DFT results

| formula | space group | case | theory | remark | result |
|---|---|---|---|---|---|
| ScTi<sub>2</sub>Al<sub>5</sub> | #139 | one scandium and one titanium atom with their lattice sites swapped, charge: 0 | r2SCAN meta-GGA | - | energy to exchange two nearby atoms 0.33 eV |
| Cu2InAlSe4 | I-42m | Al vacancy | r²SCAN with HSE06 band edges | further charges may be stable | unpaired electrons (charge 0) 3; unpaired electrons (charge -2) 1; unpaired electrons (charge -3) 0.00 |
| monoclinic AlNbO<sub>4</sub> | - | neutral aluminum monovacancy, μ_Al at the Al-rich limit | r2SCAN meta-GGA | - | formation energy 13.35 eV |
| Cs2NaCoCl6 | Immm | - | r²SCAN+U+rVV10 | - | magnetic moment 0.00 μB per atom |
| Ba<sub>3</sub>(PO<sub>4</sub>)<sub>2</sub> | #166 | self-localized hole | r2SCAN meta-GGA | - | trapping energy 0.87 eV; level above valence band 2.21 eV; distortion energy 1.34 eV |
| β-InSe | - | nitrogen substituting for selenium | r²SCAN+rVV10 with HSE06 band edges | - | unpaired electrons (charge 0) 1; unpaired electrons (charge -1) 0.00 |
| UAs<sub>2</sub> | #129 | (100) facet, top layer UAs<sub>2</sub>, then UAs<sub>2</sub> | r2SCAN meta-GGA | - | surface energy 1.32 J/m² |
| Rb<sub>2</sub>Mg<sub>5</sub>As<sub>4</sub> | #63 | native arsenic interstitial | HSE06 hybrid DFT | - | transition level above valence band (+1/0) 0.71 eV; transition level below conduction band (+1/0) 1.40 eV; transition level above valence band (0/-1) 1.04 eV; transition level below conduction band (0/-1) 1.06 eV |
| Rb<sub>4</sub>P<sub>2</sub>S<sub>6</sub>·6H<sub>2</sub>O | #14 | (010) facet, top layer 2 H (out of SH<sub>2</sub>), then O (out of RbO), Rb (out of RbO), S (out of SH<sub>2</sub>), Rb, H, HO, S, O, S, H, H, 2 P, H, H, S, O, S, HO, H, Rb, SH<sub>2</sub>, RbO, RbO, SH<sub>2</sub> and Rb, from the bulk band edges | r2SCAN meta-GGA | - | electron affinity 1.51 eV |
| CoS2O6F2 | P-3 | - | HSE06 hybrid DFT | - | calculated layer band gap 4.93 eV |
| MgNiO<sub>2</sub> | #123 | (210) facet, top layer MgO, then NiO, from the bulk band edges | r²SCAN+U | - | ionization energy 5.05 eV |
| YPt<sub>5</sub>Al<sub>2</sub> | #139 | (101) facet, top layer a half-occupied layer of Y, then Pt | r2SCAN meta-GGA | - | surface energy 1.89 J/m² |
| Sr2In2O5 | C2/m | F on O's site, site 2a at 0 0 0, in the growth that favours it most | r²SCAN with HSE06 band edges | - | formation energy with Fermi level in mid gap -0.66 eV |
| C<sub>12</sub>H<sub>10</sub>Eu<sub>2</sub>O<sub>16</sub> | #2 | (010) facet, top layer O, then O and EuH, from the bulk band edges | r²SCAN+rVV10 | - | ionization energy 6.88 eV |
| CuAl<sub>x</sub>In<sub>1−x</sub>Se<sub>2</sub> (x = 0.875) | #122 | statistically disordered mixed crystal | r2SCAN meta-GGA | - | volume 22.0 Å³ per atom |
| ZnIn2Se2S2 | P1 | interstitial H | r²SCAN+rVV10 with HSE06 band edges | - | transition level above valence band (+1/-1) 1.91 eV; transition level below conduction band (+1/-1) 0.27 eV |